With scalar-relativistic r2SCAN, we obtain for an isolated pair of neutral Ga and Cd atoms (lowest electronic state found) an energy of the highest occupied orbital at an internuclear distance of 1.3 Å of -5.05 eV, an energy of the highest occupied orbital at an internuclear distance of 1.4 Å of -4.87 eV, an energy of the highest occupied orbital at an internuclear distance of 1.5 Å of -4.64 eV, an energy of the highest occupied orbital at an internuclear distance of 1.6 Å of -4.49 eV, an energy of the highest occupied orbital at an internuclear distance of 1.8 Å of -4.23 eV and an energy of the highest occupied orbital at an internuclear distance of 2 Å of -4.01 eV.

Calculations on the band of the N-C stretch of CH3 bonded to N (mixed with the C-C stretch of CH3 bonded to C; rock of CH3 bonded to C; 4 modes per cell) at the reacting site after the step Hf(NEtMe)4 → Hf(NEtMe)3* + NEtMe* on bare α-quartz SiO2(0001), closed by siloxane bridges (A$_{cell}$ = 1.4 nm²) with r2SCAN+rVV10 (remark: such values missed their lab check in r2SCAN+rVV10; the product may have lower forms) yield a minimum harmonic wavenumber among the band's modes of 992 cm^-1 and a highest harmonic frequency in the band of 1014 cm^-1.